Computed values

Ca3GaAs3 (space group Cmce); r2SCAN+rVV10; enthalpy of formation: -1.19 eV per atom
Zr<sub>3</sub>O<sub>5</sub>Se (space group Pmmn, orthorhombic); r2SCAN+rVV10; enthalpy of formation: -3.40 eV per atom